DFT results

## reaction MoO2(acac)2* + O* → MoO2(CH3C(O)CHC(CH2)O)(acac)* + OH* on Mo(321) precovered with 7.8 O per nm², 1.67 nm² cell, acac: acetylacetonate
harmonic transition-state theory on optB88-vdW//rev-vdW-DF2 results
remark: the same calculation in rev-vdW-DF2 missed its lab check on clean surfaces' barriers; the layer rearranges into a higher form than its reference, and a lower one may exist; no saddle, and the path may rise further; may be too fast, as any rise to the separated fragments isn't counted
log10(k_f/s⁻¹) at 200 °C, per site at unit coverages: -4.0
log10(k_f/s⁻¹) at 300 °C, per site at unit coverages: -1.5
log10(k_f/s⁻¹) at 400 °C, per site at unit coverages: 0.2

## I loss from SiHI₃* to give SiHI₂* and I* on the Si-terminated (210) facet of HfSi (axis convention b < c < a)
harmonic transition-state theory on r2SCAN+rVV10//rev-vdW-DF2 results
remark: the same calculation in rev-vdW-DF2 missed its lab check on barriers; an adsorbate has partly split; it probably has a faster way to split; further bonds break past the saddle
log10 of the forward rate constant in s⁻¹ at 200 °C: 11.8
log10 of the forward rate constant in s⁻¹ at 300 °C: 11.9
log10 of the forward rate constant in s⁻¹ at 400 °C: 12.0
log10 k_b (s⁻¹ per site, unit coverages) at 300 °C: 3.9

## HCHO(a) → HCO(a) + H(a) on Ir(111) precovered with 1.9 hexafluoroacetylacetonato ligands/nm², 1.61 nm² cell, hfac: hexafluoroacetylacetonate
harmonic transition-state theory on rev-vdW-DF2 results
remark: this method missed its lab check on clean surfaces' barriers; the saddle is mainly another motion than the bond's breaking
log10 of the forward rate constant in s⁻¹ at 200 °C: 10.8
log10 of the forward rate constant in s⁻¹ at 300 °C: 11.2
log10 of the forward rate constant in s⁻¹ at 400 °C: 11.5
log10 k_b (s⁻¹ per site, unit coverages) at 300 °C: 5.0

## HCN* → CN* + H* step on a θ-CuAl₂(101) slab with mixed Al/Cu termination
harmonic transition-state theory on rev-vdW-DF2 results
remark: this method missed its lab check on barriers; a much lower path may exist
log10 of the forward rate constant in s⁻¹ at 200 °C: 0.3
log10 of the forward rate constant in s⁻¹ at 300 °C: 2.8
log10 of the forward rate constant in s⁻¹ at 400 °C: 4.6
log10 k_b (s⁻¹ per site, unit coverages) at 300 °C: 4.8
log10 of the reaction probability per incident gas molecule at 300 °C: -1.5

## reaction ScCp2Cl* → ScCpCl* + (Cp)* on Al/Sc-terminated Al3Sc(111) precovered with 10.3 H per nm², surface cell area 2.03 nm²
harmonic transition-state theory on rev-vdW-DF2 results
remark: this method missed its lab check on clean surfaces' barriers; DFT didn't follow the whole path; may be too fast, as any rise to the separated fragments isn't counted
log10 of the forward rate constant in s⁻¹ at 200 °C: 2.2
log10 of the forward rate constant in s⁻¹ at 300 °C: 4.1
log10 of the forward rate constant in s⁻¹ at 400 °C: 5.4

## decomposition of H₂O* to OH* + H* over Ru(0001) in the presence of coadsorbed cyclopentadienyl (Cp) at 1.9 nm⁻², surface cell area 1.59 nm²
harmonic transition-state theory on optB88-vdW//rev-vdW-DF2 results
remark: the same calculation in rev-vdW-DF2 missed its lab check on clean surfaces' barriers
log10 of the forward rate constant in s⁻¹ at 200 °C: 7.2
log10 of the forward rate constant in s⁻¹ at 300 °C: 8.1
log10 of the forward rate constant in s⁻¹ at 400 °C: 8.8
log10 k_b (s⁻¹ per site, unit coverages) at 300 °C: 3.3

## the reaction CF2O* → CF2* + O* on Rh(100)
harmonic transition-state theory on rev-vdW-DF2 results
remark: this method missed its lab check on barriers
log10 of the forward rate constant in s⁻¹ at 200 °C: 3.9
log10 of the forward rate constant in s⁻¹ at 300 °C: 5.5
log10 of the forward rate constant in s⁻¹ at 400 °C: 6.7
log10 k_b (s⁻¹ per site, unit coverages) at 300 °C: 3.4
log10 of the reaction probability per incident gas molecule at 300 °C: -5.3

## the reaction CH2CC* → CHCC* + H* on Co/Si-terminated CoSi2(110)
harmonic transition-state theory on r2SCAN+rVV10//rev-vdW-DF2 results
remark: the same calculation in rev-vdW-DF2 missed its lab check on barriers
log10 of the forward rate constant in s⁻¹ at 200 °C: 7.5
log10 of the forward rate constant in s⁻¹ at 300 °C: 8.5
log10 of the forward rate constant in s⁻¹ at 400 °C: 9.2
log10 k_b (s⁻¹ per site, unit coverages) at 300 °C: 6.4

## adsorbed MoCl₄ reacting with adsorbed Si to give adsorbed MoCl₃ plus adsorbed SiCl on the Si-terminated (112) surface of tetragonal MoSi₂ precovered with 16.9 Si per nm², surface cell area 1.24 nm²
harmonic transition-state theory on rev-vdW-DF2 results
remark: this method missed its lab check on clean surfaces' barriers; the surface itself rearranges; the layer rearranges into a lower form than its reference; the layer has a lower arrangement that the search missed; may be too fast, as any rise to the separated fragments isn't counted
log10(k_f/s⁻¹) at 200 °C, per site at unit coverages: 6.8
log10(k_f/s⁻¹) at 300 °C, per site at unit coverages: 7.9
log10(k_f/s⁻¹) at 400 °C, per site at unit coverages: 8.7

## adsorbed Si₃H₈ → adsorbed SiH₃SiH₂SiH₂ + adsorbed H on Ni/Si-terminated NiSi(111) bearing 1.9 acac ligands per nm², 1.54 nm² cell, acac: acetylacetonate
harmonic transition-state theory on RPBE//rev-vdW-DF2 results
remark: an adsorbed state may be short-lived; the reactant is unbound in this method, so this means little
log10 of the forward rate constant in s⁻¹ at 200 °C: 9.8
log10 of the forward rate constant in s⁻¹ at 300 °C: 10.3
log10 of the forward rate constant in s⁻¹ at 400 °C: 10.6

## the reaction Al(N(CH3)2)2(acac)* → Al(N(CH3)2)(acac)* + N(CH3)2* on Al-terminated NiAl(100), acac: acetylacetonate
harmonic transition-state theory on optB88-vdW//rev-vdW-DF2 results
remark: the same calculation in rev-vdW-DF2 missed its lab check on barriers
log10 of the forward rate constant in s⁻¹ at 200 °C: 7.5
log10 of the forward rate constant in s⁻¹ at 300 °C: 8.5
log10 of the forward rate constant in s⁻¹ at 400 °C: 9.2
log10 k_b (s⁻¹ per site, unit coverages) at 300 °C: 4.7
log10 of the reaction probability per incident gas molecule at 300 °C: 0.0

## reaction of adsorbed NH with adsorbed O to give adsorbed OH and adsorbed N on the Al-terminated (101̄1) surface of Ni₂Al₃
harmonic transition-state theory on rev-vdW-DF2 results
remark: this method missed its lab check on barriers; a much lower path may exist
log10(k_f/s⁻¹) at 200 °C, per site at unit coverages: -5.8
log10(k_f/s⁻¹) at 300 °C, per site at unit coverages: -2.6
log10(k_f/s⁻¹) at 400 °C, per site at unit coverages: -0.2
log10 k_b (s⁻¹ per site, unit coverages) at 300 °C: 0.0

## the reaction cyclo[CCHCHCHCH]* → cyclo[CCCHCHCH]* + H* on Al/Cu-terminated η2-CuAl(001) (axes b < c < a)
harmonic transition-state theory on RPBE//rev-vdW-DF2 results
log10 of the forward rate constant in s⁻¹ at 200 °C: -5.8
log10 of the forward rate constant in s⁻¹ at 300 °C: -2.5
log10 of the forward rate constant in s⁻¹ at 400 °C: -0.2
log10 k_b (s⁻¹ per site, unit coverages) at 300 °C: 0.9

## splitting of SiH₃N(CH₃)₂* into N(CH₃)₂* + SiH₃* on the mixed silicon/titanium-terminated Ti₅Si₃(0001) surface
harmonic transition-state theory on RPBE//rev-vdW-DF2 results
remark: the program warned about an electronic state; it probably has a faster way to split
log10 of the forward rate constant in s⁻¹ at 200 °C: 6.5
log10 of the forward rate constant in s⁻¹ at 300 °C: 7.7
log10 of the forward rate constant in s⁻¹ at 400 °C: 8.5
log10 k_b (s⁻¹ per site, unit coverages) at 300 °C: 5.4
log10 of the reaction probability per incident gas molecule at 300 °C: 0.0

## the reaction SiH2I2* → SiHI2* + H* on Si-terminated C54-TiSi2(111) precovered with 3.9 (Cp) per nm², 1.82 nm² cell
harmonic transition-state theory on optB88-vdW//rev-vdW-DF2 results
remark: the same calculation in rev-vdW-DF2 missed its lab check on clean surfaces' barriers; an adsorbed state may be short-lived; it may split as it lands; the layer has a lower arrangement that the search missed; the layer rearranges into a higher form than its reference, and a lower one may exist; only an estimate, as no saddle converged
log10 of the forward rate constant in s⁻¹ at 200 °C: -1.3
log10 of the forward rate constant in s⁻¹ at 300 °C: 1.0
log10 of the forward rate constant in s⁻¹ at 400 °C: 2.7

## SiH₃Cl* → SiH₂Cl* + H* on the Si-terminated Mo₃Si(110) surface with 3.7 PF₃/nm² preadsorbed, surface cell area 1.35 nm²
harmonic transition-state theory on rev-vdW-DF2 results
remark: this method missed its lab check on clean surfaces' barriers; the layer rearranges into a higher form than its reference, and a lower one may exist
log10 of the forward rate constant in s⁻¹ at 200 °C: 11.1
log10 of the forward rate constant in s⁻¹ at 300 °C: 11.5
log10 of the forward rate constant in s⁻¹ at 400 °C: 11.8
log10 k_b (s⁻¹ per site, unit coverages) at 300 °C: 9.6
log10 of the reactive sticking probability at 300 °C, assuming no blocking by the layer: 0.0

## decomposition of surface-bound CH₃Cl to surface-bound CH₃ and chlorine adatom on Cu(111)
harmonic transition-state theory on r2SCAN+rVV10//rev-vdW-DF2 results
remark: the same calculation in rev-vdW-DF2 missed its lab check on barriers
log10 of the forward rate constant in s⁻¹ at 200 °C: 8.2
log10 of the forward rate constant in s⁻¹ at 300 °C: 9.2
log10 of the forward rate constant in s⁻¹ at 400 °C: 9.9
log10 k_b (s⁻¹ per site, unit coverages) at 300 °C: -1.0
log10 of the reaction probability per incident gas molecule at 300 °C: -1.7

## the reaction Hf(CH3)2(NH3)Cp2* → Hf(CH3)2Cp2* + NH3* on Hf/N-terminated HfN(100)
harmonic transition-state theory on rev-vdW-DF2 results
remark: this method missed its lab check on barriers; an adsorbate's ring lies on the surface, and has nearly left its metal; no saddle was found on the path
log10 of the forward rate constant in s⁻¹ at 200 °C: 5.9
log10 of the forward rate constant in s⁻¹ at 300 °C: 7.4
log10 of the forward rate constant in s⁻¹ at 400 °C: 8.5

## RuO₄* dissociation to RuO₃* + O* on the RuAl(110) surface exposing both Al and Ru
harmonic transition-state theory on r2SCAN+rVV10//rev-vdW-DF2 results
remark: the same calculation in rev-vdW-DF2 missed its lab check on barriers; the energy of spin polarization is rev-vdW-DF2's; it probably has a faster way to split; the slab's lower magnetic state isn't used; further bonds break past the saddle
log10 of the forward rate constant in s⁻¹ at 200 °C: 9.9
log10 of the forward rate constant in s⁻¹ at 300 °C: 10.6
log10 of the forward rate constant in s⁻¹ at 400 °C: 11.0
log10 k_b (s⁻¹ per site, unit coverages) at 300 °C: 8.5
log10 of the reaction probability per incident gas molecule at 300 °C: 0.0

## HCHO* → HCO* + H* elementary reaction on Si-terminated ZrSi₂ ((021) facet, axes c < a < b)
harmonic transition-state theory on rev-vdW-DF2 results
remark: this method missed its lab check on barriers
log10 of the forward rate constant in s⁻¹ at 200 °C: 2.3
log10 of the forward rate constant in s⁻¹ at 300 °C: 4.2
log10 of the forward rate constant in s⁻¹ at 400 °C: 5.5
log10 k_b (s⁻¹ per site, unit coverages) at 300 °C: 4.4
log10 of the reaction probability per incident gas molecule at 300 °C: 0.0

## the reaction Si3H8* → SiH3SiHSiH3* + H* on Si-terminated IrSi(011) (axes b < a < c) precovered with 4.4 PF3 per nm², 1.57 nm² cell
harmonic transition-state theory on optB88-vdW//rev-vdW-DF2 results
remark: the same calculation in rev-vdW-DF2 missed its lab check on clean surfaces' barriers
log10 of the forward rate constant in s⁻¹ at 200 °C: -3.9
log10 of the forward rate constant in s⁻¹ at 300 °C: -1.5
log10 of the forward rate constant in s⁻¹ at 400 °C: 0.2
log10 of the reactive sticking probability at 300 °C, assuming no blocking by the layer: -13.5

## surface reaction SiH₂I₂* → SiHI₂* + H* on the (110) face of CsCl-type RuSi with mixed Ru–Si termination and 6.2 preadsorbed CO per nm², surface cell area 0.97 nm²
harmonic transition-state theory on rev-vdW-DF2 results
remark: this method missed its lab check on clean surfaces' barriers; it may split as it lands
log10 of the forward rate constant in s⁻¹ at 200 °C: 7.3
log10 of the forward rate constant in s⁻¹ at 300 °C: 8.2
log10 of the forward rate constant in s⁻¹ at 400 °C: 8.9

## elementary step CH₂CHCH* → CHCHCH* + H* on δ-phase Ni₂Si(100) in the b < a < c axis setting (Ni termination) with Si pre-adsorbed at 15.3 per nm², surface cell area 1.05 nm²
harmonic transition-state theory on r2SCAN+rVV10//rev-vdW-DF2 results
remark: the same calculation in rev-vdW-DF2 missed its lab check on clean surfaces' barriers; the surface itself rearranges
log10 of the forward rate constant in s⁻¹ at 200 °C: -2.9
log10 of the forward rate constant in s⁻¹ at 300 °C: 0.1
log10 of the forward rate constant in s⁻¹ at 400 °C: 2.2

## reaction AlCpI* → Al(Cp)* + I* on Al/Ir-terminated IrAl(110)
harmonic transition-state theory on r2SCAN+rVV10//rev-vdW-DF2 results
remark: the same calculation in rev-vdW-DF2 missed its lab check on barriers; an adsorbate's ring lies on the surface, and has nearly left its metal; the saddle has no imaginary mode on a rigid slab; close to its periodic image, so may depend on the cell's size
log10 of the forward rate constant in s⁻¹ at 200 °C: 5.2
log10 of the forward rate constant in s⁻¹ at 300 °C: 6.4
log10 of the forward rate constant in s⁻¹ at 400 °C: 7.3